Simulation summary

crystal & case & theory & remark & calculated E_gap (counting any defect levels) [eV] \\
\hline
t-Hf0.5Zr0.5O2:Er (P42/nmc) with 6.25% Er on the cation sublattice and 1.56% charge-compensating V_O on the O sublattice & on a (111) polar-phase template at 0% epitaxial strain, in its own energetically favored orientation, one Hf15Zr15Er2O63 quasirandom configuration & DFT (PBEsol) & not checked against measurements; 4f levels left out & 4.13 \\